First-principles data

Formula & Space group & Functional & Result \\
\hline
tetragonal Pb5Sn3 & No. 123 & r2SCAN meta-GGA & bulk modulus B 47 GPa \\
RuN3O3Br & P63mc & HSE06+D3 & computed E_gap 2.1 eV \\